With r²SCAN, we obtain for Hf$_{2}$CuBTe$_{2}$ [P3m1] a volume of 20.4 A^3/atom.

Calculations on Hf$_{6}$CsTe$_{2}$Se$_{2}$ [P4mm] with r²SCAN+rVV10 yield a volume of 27.4 A^3/atom.